Simulation summary

According to PET-OMat-S (machine-learned potential), tetragonal CaIr<sub>2</sub>SiGe [I4mm] (biaxially strained by +1% in the (100) plane) has a minimum optical phonon frequency ω<sub>min</sub> at the Γ point (imaginary modes negative) of 114.8 cm⁻¹.